Computed values

Within rev-vdW-DF2, PtO(MeCp) adsorbed on Pt(111) (remark: an adsorbate's ring lies on the surface, and has nearly left its metal) is found to have a shortest bond from adsorbate Pt to surface Pt of 2.56 Å, a shortest bond from adsorbate C to surface Pt of 2.09 Å, a shortest bond from adsorbate O to surface Pt of 2.00 Å, a longest C-C bond length within the adsorbate of 1.50 Å, a Pt-C bond length within the adsorbate of 2.08 Å and a Pt-O bond length within the adsorbate of 1.93 Å.